Computed values

- Sc2Zr2BiSb (space group I4mm): DFT (r2SCAN) density 7.058 g/cm³, mean distance to the nearest neighbour 2.974 Å, lattice constant a 4.202 Å, lattice constant c 16.07 Å, mean distance from the Zr site to its 12 nearest neighbours 3.186 Å
- tetragonal Au1 Cu1 In2 Te4 (space group I-42m): DFT (r2SCAN) density 6.536 g/cm³, mean distance to the nearest neighbour 2.661 Å, lattice constant a 6.346 Å, lattice constant c 12.62 Å, mean distance from the Au site to its 4 nearest neighbours 2.745 Å